DFT results

We ran MACE-MPA-0 (machine-learned potential) on Au2RhIr3La4 (space group #8) and found that its formation energy from the elements is -0.72 eV atom⁻¹. When Hg substituting for Cd in wurtzite CdTe (space group P63mc) (1 in 18) is calculated with r2SCAN+D3(BJ)-ATM, the substitution energy is 0.75 eV. When the V(Ru)× defect (next to 8 Al, 1 Co and 5 Ru) in Al5NiCoRu3 (space group #99) (40-atom supercell, elemental reference states) is calculated with vdW-DF-cx (remark: doubtful: it includes the strain energy of another functional's geometry), the E_f is 1.45 eV. When a 2D slab of ordered AuBr0.5I0.5 (space group #101) (1-layer slab) is calculated with HISS, the calculated energy band gap is 3.08 eV. We ran DFT (PBEsol) on Ir substituting for Ta in KTaO3 (space group Pm-3m) (1 in 7) and found that its net spin magnetisation per cell is 1.999 μB and its max. atomic spin moment ms is 0.985 μB. We ran r2SCAN-L on Ge substituting for Al (site 1 of 2) in Al (space group P4132) (1 in 40) (remark: doubtful: it includes the strain energy of another functional's geometry) and found that its substitution energy is 0.59 eV. We ran DFT (PBEsol) on Ag2BeGeS4 (space group #82) and found that its formation energy from the elements is -0.46 eV atom⁻¹. We ran HSE06 hybrid DFT on the Bi(Te) defect in Ca2TeF2 (space group #139) (1 out of 5) and found that its calculated widest band gap in the vicinity of the Fermi level is 1.576 eV and its calculated energy gap between occupied and unoccupied states is 0.000 eV.